First-principles data

We ran optB86b-vdW on a bilayer of GaSe-type Ga2SSe (Se-Ga-Ga-S from the bottom) on SnS2 in AbC BccB stacking (atomic planes listed from the bottom, A/B/C for anions, layers strained to share one in-plane unit cell) (remark: not checked against measurements) and found that its VB edge position relative to E_vac on the upper side is -6.226 eV and its conduction band minimum relative to the top vacuum level is -5.583 eV.
We ran HSE06 on r²SCAN+rVV10 geometries on a bilayer of GaSe-type Ga2SeTe (Se-Ga-Ga-Te from the bottom) on SnSe2 in AbC BccB stacking (sites lettered from the bottom, anions in capitals, strained to a common lattice) (remark: not checked against measurements) and found that its VB edge position at Γ relative to E_vac on the upper side is -5.370 eV, its fraction of the VBM probability density in layer 1 from the bottom is 0.00 %, its fraction of the VBM probability density in layer 2 from the bottom is 100 %, its vacuum-aligned CBM at M (top-side vacuum reference) is -4.787 eV, its CBM weight on layer 1 from the bottom is 97 % and its CBM weight on layer 2 from the bottom is 3 %.
When a bilayer of PtSSe (S-Pt-Se from the bottom) in AbC BcA stacking (stacking written from the bottom layer up, anion sites capitalized) is calculated with HSE06 on r²SCAN+rVV10 geometries (remark: not checked against measurements), the valence-band maximum (VBM) energy referenced to the upper vacuum level, at a fraction 0.25 of the path from Γ to K is -5.427 eV, the fraction of the VBM probability density in layer 1 from the bottom is 60 %, the fraction of the VBM probability density in layer 2 from the bottom is 40 %, the EC − E_vac,top at 0.73 of the Γ→K path is -3.921 eV, the CBM weight on layer 1 from the bottom is 10 % and the CBM weight on layer 2 from the bottom is 90 %.
When a bilayer of PtSSe (S-Pt-Se from the bottom) on ZrS2 in AbC BcA stacking (sites lettered from the bottom, anions in capitals, strained to a common lattice) is calculated with optB86b-vdW (remark: not checked against measurements), the VB edge position relative to E_vac on the upper side is -5.553 eV and the conduction band minimum relative to the top vacuum level is -4.762 eV.